Computed values

| formula | case | method | d_min(Te–O_ligand) [Å] | longest bond length from Te to the ligand's O [Å] | d(Te–O_oxo) [Å] | tellurium–hydroxide bond length [Å] |
|---|---|---|---|---|---|---|
| aqueous [TeO(HO2)3(OH)2]⁻ | octahedral, singlet, ligand bound by 3 O, protonated at O ×3; ligand, in any protonation state: peroxide | B3LYP-D4/C-PCM with no outer waters | 2.073 | 2.090 | 1.858 | 1.983 |